First-principles data

| formula | space group | system | theory | distance between Be and its nearest O neighbour [angstrom] | spring constant for stretching between beryllium and the closest oxygen atom [eV/Å²] | Be–O distance to the 2nd nearest O atom [angstrom] | k_stretch(Be–O) for the 2nd closest O atom to Be [eV/Å²] | interatomic distance r(Be–O) to the 3rd through 4th closest O atoms [angstrom] | spring constant for stretching between beryllium and the 3rd to 4th closest oxygen atoms [eV/Å²] |
|---|---|---|---|---|---|---|---|---|---|
| indium gallium zinc oxide | R3m | Be-on-Ga substitution, ordered host, defect in charge state +1 | HSE06 | 1.62 | 6.3 | 1.66 | 5.9 | 1.71 | 1.9 |